Simulation summary

When the reaction O-Hf(NEt2)3* + H2O + H2O → O-Hf(NEt2)2(OH)* + HNEt2 + H2O (co-reactant's ligand exchange; following O-H* + Hf(NEt2)4 → O-Hf(NEt2)3* + HNEt2; the grafted Hf is bonded to one O and one OH of the surface) on hydroxylated α-cristobalite SiO2(101) with 4.9 single silanols per nm² (1.63 nm² surface cell) is calculated with rev-vdW-DF2//r2SCAN+rVV10 (remark: r2SCAN+rVV10 missed its lab check on barriers; a barrierless path may exist; a higher saddle may lie on the way; a lower path may exist; other bonds change too), the reverse barrier height with respect to the products in their adsorbed state is 1.35 eV and the energetic span δE, max(E_j − E_i) with state j after state i, desorption included is 0.74 eV.
We ran r2SCAN+rVV10 on the reaction [C2H5O]* + Ru(EtCp)2 → EtCp* + [C2H5O]Ru(EtCp) (Ru(EtCp)2 = bis(ethylcyclopentadienyl)ruthenium) at a full inhibitor layer of ethanol (bound by EtOH + OH* → C2H5O* + H2O; 5.9 per nm²), less one molecule per cell, on amorphous HfO2 with 6.7 OH per nm² (1.19 nm² cell) (remark: not checked against measurements; from a constrained structure, not a true saddle; one patch of a glass that a learned potential made) and found that its energy of the transition state with respect to the separated reactants is 4.58 eV and its activation barrier from the adsorbed state is 5.48 eV.